First-principles data

Task: estimate the r2SCAN+rVV10 result for the ligand transfer F* + Al(CH3)2(OCH3) → OCH3* + AlF(CH3)2, which hands OCH3 to a top Li atom (originally bonded to 5 F) on LiF surface with (100) orientation (1.18 nm² slab cell).
Answer: bond distance of the new O–Li bond in the final state 2.02 angstrom